First-principles data

According to r2SCAN meta-GGA, Ru2TaSn (space group I4/mmm) has a calculated band-gap energy of 0.00 eV.

At the r2SCAN meta-GGA level, B2 AuCd (space group Pm-3m) shows a calculated band-gap energy of 0.00 eV.

At the r2SCAN meta-GGA level, Ba2Rh5B4 (space group Fmmm, no. 69) shows a magnetic moment of 0.00 μ_B/atom.

At the HSE06 hybrid DFT level, InGaSi2S2 (space group P2_1/m, no. 11) shows an atomic volume of 24.4 Å^3/atom.

According to r2SCAN meta-GGA, LiCuSb (space group P4/nmm) has a plasma frequency anisotropy ω_p,mid/ω_p,max along the principal axes of 1.

According to HSE06 hybrid DFT, AcTaO4 (space group I4_1/a, no. 88) has a calculated minimum direct band gap of 6.57 eV.

According to r2SCAN+D4, Hg(NH2)Br (space group Pmma) has a calculated band-gap energy of 2.52 eV.

According to r2SCAN, of the electrons alone, at long wavelengths, Na2HgSe2 (space group Ibam, no. 72) has a birefringence Δn of 0.331 and a real part of the refractive index of 2.398.

At the r2SCAN meta-GGA level, Nb2SnC MAX phase (space group P6_3/mmc, no. 194) shows a solar absorptivity of a planar surface of 40 %, a plasmonic quality factor −ε_1/ε_2 at 532 nm of 0.00, a reflectance R at λ = 532 nm of 44 %, a visible light transmittance of a film 10 nm thick of 31 % and a variation of reflectance R with polarisation at 532 nm of 19 points.

At the r2SCAN meta-GGA level, Li3AuS2 (space group Ibam, no. 72) shows a mass density of 4.56 g/cm^3, an energy above the lowest-energy combination of other phases of -6 meV per atom and a cohesive energy of 3.52 eV/atom.

According to r2SCAN+rVV10, AuInCl4 (space group C2/c, no. 15) has a mass density of 4.68 g/cm^3, an energy above the lowest-energy combination of other phases of 77 meV per atom and a cohesive energy of 2.95 eV/atom.

At the r2SCAN meta-GGA level, Ca2Ag2BiAs (space group P21/m) shows a magnetic moment of 0.00 μ_B/atom.

According to r2SCAN meta-GGA, RbSbO2 (space group C2/c) has a calculated Kane parameter E_p for the transition across the lowest direct bandgap of 0.00 eV.

According to r2SCAN meta-GGA, PaRe2 (space group I4_1/amd, no. 141) has an atomic volume of 18.6 Å^3/atom.

At the r2SCAN, of the electrons alone, at long wavelengths level, cubic K2SiF6 (space group Fm-3m, no. 225) shows a birefringence Δn of 0.000 and a real part of the refractive index of 1.376. In the lab, it shows a refractive index of 1.3391 (I1_1 type, at 589 nm).

At the an optimally tuned hybrid (PBE-based) level, ThTeO5 (space group C2/c, no. 15) shows a tuned fraction of short-range exact exchange of 27.1 % and a spread of the Wannier function used for tuning of 0.94 Å².